bismuth oxide fluoride (space group P63mc) by SevenNet-l3i5+D3(BJ) (machine-learned potential) → heat of formation -1.84 eV per atom
BaNiCu (space group P-6m2) by DFT-HSE06 (remark: doubtful: it includes the strain energy of another functional's geometry) → heat of formation 0.11 eV per atom